Calculated properties

PdTe$_{6}$Br$_{2}$ (P$\bar{1}$, No. 2)
functional: rev-vdW-DF2
volume: 30.1 Å³/atom

half-Heusler TiPtGe
functional: DFT-r2SCAN
mean electron mass: 0.57 m_e